First-principles data

formula & system & functional & remark & ⁷¹Ga QCC (C_Q) [MHz] \\
\hline
amorphous InGaZnO4 of low density (4.75 g/cm³) & Ga atom (bonded to 4 O at 1.83 to 1.86 Å), defect-free, quenched sample 3 & LAK on r²SCAN geometries & such values missed their lab check; a learned potential made the glass & 15.6 \\